Computed values

DFT-r2SCAN run on AlPdLi2 [F-43m], crystal structure from r2SCAN finished: areal ballistic conductance for transport normal to the (001) plane = 0.936 ×10¹⁵ S/m², areal ballistic conductance for transport normal to the (110) plane = 0.887 ×10¹⁵ S/m², areal ballistic conductance for transport normal to the (111) plane = 0.906 ×10¹⁵ S/m²
ωB97X-D3(BJ) run on the gas-phase oxidative addition Ru(chd)(CO)2 + HCl → RuH(chd)Cl(CO)2, chd: 1,3-cyclohexadiene (remark: the path may end in a higher isomer of the product) finished: r(Cl···H) in the product (cleaved bond) = 3.95 Å, Mayer bond order between the formerly bonded Cl and H atoms in the product = 0.03, r(Ru–Cl) for the bond formed in the product = 2.45 Å, Mayer bond index for the Ru-Cl bond formed in the product = 0.80, r(Ru–H) for the bond formed in the product = 1.59 Å, Mayer bond index for the Ru-H bond formed in the product = 0.79
r2SCAN ΔSCF on r2SCAN+rVV10 geometries run on O(2×2)/Ru(0001) surface with hcp-site O at 1/4 ML coverage, O atom (bonded to C, and to Ru of the surface) of intact adsorbed acetic acid, adsorbed at a surface density of 0.99 × 10¹⁴ per cm² (remark: not checked against measurements) finished: O 1s binding energy shift relative to O bonded to C in gas-phase AcOH (work function of the adsorbate-free surface added) = -0.85 eV, initial-state contribution to the oxygen 1s chemical shift from oxygen bonded to carbon in AcOH vapour, corrected by adding the adsorbate-free substrate's work function = 2.05 eV, final-state contribution to the O 1s core-level shift relative to O bonded to C in gas-phase AcOH, with the work function of the adsorbate-free surface added = -2.90 eV
ωB97M-V//ωB97X-D3(BJ) run on gaseous BClBr2, name: dibromochloroborane finished: Br 4p contribution to the hole orbital after ionisation without geometry relaxation = 92 %, Cl 3p contribution to the hole orbital after ionisation without geometry relaxation = 8 %, rms radius of the hole orbital for vertical ionization = 2.1 Å
RPBE//rev-vdW-DF2 run on an adlayer of NbCp on Si-terminated NbSi2(10-12), 2.05 nm² cell (remark: not checked against measurements; the surface itself rearranges) finished: average formation energy per adsorbate at a coverage of 2.0 nm⁻², relative to bulk Nb and gas-phase CH4 and H2 = 4.78 eV, average formation energy per adsorbate at a coverage of 2.4 nm⁻², relative to bulk Nb and gas-phase CH4 and H2 = 4.90 eV, average formation energy per adsorbate at a coverage of 2.9 nm⁻², relative to bulk Nb and gas-phase CH4 and H2 = 5.19 eV, average formation energy per adsorbate at a coverage of 3.4 nm⁻², relative to bulk Nb and gas-phase CH4 and H2 = 5.46 eV, average formation energy per adsorbate at a coverage of 4.9 nm⁻², relative to bulk Nb and gas-phase CH4 and H2 = 6.57 eV
DFT-r2SCAN run on amorphous In-Ga-Zn-O (In:Ga:Zn = 4:1:1), In atom (bonded to 5 O; to 4 O without the defect; 3.89 Å from the defect) at an O vacancy holding two H (charge +2; as one H on metal and a hydroxyl; the missing O was bonded to 4 In; nearest metals In at 2.1 Å, In at 2.2 Å, In at 2.3 Å, In at 2.7 Å and In at 3.6 Å) (remark: not checked against measurements; a learned potential made the glass; includes a lasting rearrangement of the glass; without the cell's charged background, about 0.2 eV higher per unit of positive charge; with the core hole its sign may differ) finished: initial-state In 1s binding energy relative to the average for indium in the defect-free film = -0.20 eV, initial-state In 1s core-level shift (CLS) from the same atom's binding energy in the pristine structure = -0.16 eV
HSE06 on r2SCAN+rVV10 geometries run on unsupported (010) nanosheet comprising 6 cationic layers of m-HfO2 (P21/c), bare slab, in-plane cell relaxed, areas from the unrelaxed cell (remark: this method missed its lab check; the k-mesh can miss a band edge) finished: mean bulk-based ionization potential (IP) of the top and bottom surfaces = 9.00 eV
transition-state theory on rev-vdW-DF2//r2SCAN+rVV10 run on a-SiO2 slab with 4.1 surface OH per nm², reaction [C7H18NO2Si]* + Ru(tmm)(CO)3 → [C7H18NO2Si]Ru(tmm)(CO)2* + CO (Ru(tmm)(CO)3 = tricarbonyl(trimethylenemethane)ruthenium) at a full inhibitor layer of (3-aminopropyl)triethoxysilane (bound by APTES + H* → SiC7H18NO2* + C2H6O; 1.4 per nm²), at a gas pressure of 10 Pa, in a 1.45 nm² simulation cell (remark: not checked against measurements; an unconfirmed saddle; one patch of a glass that a learned potential made; other bonds change too; the slab has a lower form; with estimated vibrations) finished: lg(r_net / s⁻¹) per site, competing pathways excluded, T = 150 °C = -14.2, lg(r_net / s⁻¹) per site, competing pathways excluded, T = 250 °C = -11.8, lg(r_net / s⁻¹) per site, competing pathways excluded, T = 350 °C = -10.2
rev-vdW-DF2 run on bare monoclinic ZrO2(-111) substrate, ordered monolayer of the amine C8H19N (R-NH2 → RNH2*, R = octyl), packing density 2.25 molecules/nm², 1 per supercell (remark: not checked against measurements) finished: energy of reaction per attached molecule starting from the unfunctionalised substrate and the gas (negative if downhill) = -1.91 eV, ΔE_rxn per unit area (vs uncoated surface + gas, negative if exothermic) = -4.3 eV/nm²
r2SCAN+rVV10 run on amorphous Si3N4 with NH2 and NH surface densities of 4.3 and 4.3 nm⁻², respectively, surface N atom (bonded to H and 2 Si, and to B of the adsorbate; donating an H bond to N; 1.0 Å below the adsorbate-free surface's top heavy atom) beside intact adsorbed BCl3, adsorbed at a surface density of 0.86 × 10¹⁴ per cm² (remark: one small patch, and a learned potential made the glass; the surface is metastable, as it has a lower form) finished: N–H bond length = 1.03 Å, N–Si bond length = 1.86 Å, N(surface)-B(adsorbate) bond distance = 1.55 Å, H-bond distance between its own H and the accepting N atom = 2.32 Å
DFT-PBEsol run on B20 CoSi [P213], Y on Co's site (remark: not checked against measurements) finished: relaxation volume = 19.6 Å³, slope of the defect formation energy versus biaxial strain in the (001) plane (tensile positive) = -360 meV/%, formation energy change per unit tensile strain under [100] uniaxial stress = -129 meV/%
r2SCAN+rVV10 run on clean (110) surface of RuAl, Hf atom (in C11H22HfN3; bonded to 3 N and C, and to Ru and Al of the surface) of reacted HfCp(NMe2)3 (split into C11H22HfN3 (on Al and Ru) and H (on Ru)), adsorbed at a surface density of 1.00 × 10¹⁴ per cm² (remark: other products may be lower) finished: d_min(Hf–N) = 2.04 Å, longest Hf–N bond length = 2.18 Å, Hf–C bond length = 2.53 Å, Hf–Ru(surf) bond length = 2.76 Å, Hf–Al(surf) bond length = 3.27 Å, vertical distance above the highest heavy atom of the adsorbate-free surface = 2.7 Å
r2SCAN+rVV10 run on bare tungsten (110) facet, etch step SF6(g) → 3 F (each on 1 W) + SF3 (near the surface, with no covalent bond to it), where the SF3 is held as a cation (SF6 breaking its S-F bond), 1.13 nm² supercell (remark: not checked against measurements) finished: intrinsic activation energy (relative to the adsorbed reactant) = 0.15 eV, TS energy relative to separated reactants = -0.12 eV, reverse reaction barrier = 4.16 eV, overall activation barrier (maximum energy increase from any state to a subsequent one) = 0.15 eV
r2SCAN ΔSCF on r2SCAN+rVV10 geometries run on OH- and H-passivated Si(100)-2×1 (one of each per dimer, OH lining one side of the row and H the other), C atom (in a molecule with no bond to the surface; bonded to 3 H and C) of intact adsorbed EtOH, adsorbed at a surface density of 0.85 × 10¹⁴ per cm² (remark: not checked against measurements) finished: core-level C 1s binding-energy shift (relative to C bonded to 3 H and C in gaseous EtOH) = -1.23 eV, initial-state part of the C 1s shift (relative to C bonded to 3 H and C in gaseous EtOH) = 0.10 eV, final-state (screening) part of the C 1s shift (relative to C bonded to 3 H and C in gaseous EtOH) = -1.33 eV
B2GP-PLYP-D3(BJ)//ωB97X-D3(BJ) run on gas-phase bond fission of RuHCl yielding RuH + Cl (remark: not checked against measurements; a ground state's spin is unsure) finished: BDE(0 K) = 3.44 eV
PBE0-D3(BJ)//ωB97X-D3(BJ) run on gas-phase dissociative ionization e⁻ + MgCp(NCO) → Mg(NCO)⁺ + Cp + 2 e⁻ (remark: not checked against measurements) finished: thermochemical reaction threshold ΔE(0 K) = 11.37 eV